First-principles data

formula, case, functional, remark, result
α-cristobalite SiO2(101) terminated by 4.9 non-geminal single silanol groups per nm², "reaction O-Mo(NtBu)2(NMe2)* + H2O → O-Mo(NtBu)(NHtBu)(NMe2)(OH)* (addition across a double bond; following O-H* + Mo(NtBu)2(NMe2)2 → O-Mo(NtBu)2(NMe2)* + HNMe2; the grafted Mo is bonded to one O of the surface), A = 1.63 nm² per surface cell", HSE06-D3(BJ)//r²SCAN+rVV10, not checked against measurements, "adsorption energy before reaction (negative if bound) -0.17 eV; reaction energy (from the separated reactants to the product) 0.27 eV; reaction energy (from the separated reactants to the product, at the best site found) -0.18 eV"
dimer-reconstructed Si(100)-(2×1) surface with each dimer atom capped by one H, "etch step (*Si)2(*SiH)SiH + H2(g) → (*Si)2SiH2 + *SiH2 (H2 breaking the Si-Si dimer bond), surface area of 1.18 nm² per cell", rev-vdW-DF2//r²SCAN+rVV10, not checked against measurements, adsorption energy before reaction (negative if bound) -0.04 eV; reaction energy (from the separated reactants to the product) -0.17 eV